DFT results

compound & space group & case & functional & remark & net spin moment of the cell [μB] & largest spin moment on one atom [μB] \\
\hline
ReKO4 & No. 15 & strontium-on-potassium substitution (SrK), sublattice concentration 1/4 & DFT-PBEsol & doubtful: the moment doesn't fit the electron count, so bands are partly filled on this k-mesh & 0.720 & 0.087 \\